Calculated properties

Within PW91, VGe2 (Pnma) (remark: doubtful: it includes the strain energy of another functional's geometry) is found to have a formation energy per atom of -0.1 eV/atom.
Within DFT-PBE, SnCSi2O8 (C2) is found to have a formation energy per atom of -1.9 eV/atom.
WTiO4 (Pnc2) (-2.4% uniaxial strain along [100]) was studied in DFT-PBEsol, where its cell parameter a equals 4.822 Å, its lattice parameter b equals 4.665 Å, its unit cell dimension c equals 5.649 Å, its theoretical density equals 7.727 g cm⁻³, its avg. NN distance rNN equals 1.939 Å and its shortest O nearest-neighbour distance equals 1.923 Å.
α-GeTe (R3m) (+1.2% uniaxial strain along [0001]) was studied in RPBE (remark: without LO-TO splitting), where its highest Γ-point phonon frequency equals 152 1/cm. As measured, unstrained GeTe (rhombohedral, R3m) has a highest zone-centre phonon of 122 cm⁻¹ (A1 mode, Raman).